DFT results

Within r2SCAN meta-GGA, the Si–Zn complex (Si_Ga–Zn_Ga) in indium gallium zinc oxide (InGaZnO4) (space group P2/m) (Ga and Zn ordered in rows, charge 0, C1 symmetry, local vibrational mode: the 2nd highest of 4) (remark: its lab check passed, but had no case like this) is found to have a ²⁸Si→³⁰Si isotope shift of the harmonic frequency for the defect's Si atom of -10.9 cm-1 and a Δω_harm (¹⁶O → ¹⁸O at an O site 1.64 Å from the defect Si) of -14.8 cm-1. SnO2 (P42/mnm) with Sb on 3.12% of the Sn sites (8.6×10²⁰ cm⁻³) (periodic array of neutral dopants, at the undoped r2SCAN lattice, no spin-orbit coupling) was studied in r2SCAN meta-GGA (remark: the same calculation in HSE06 missed its lab check), where its calculated bandgap shift upon doping, measured between the host-like band edges equals -0.108 eV.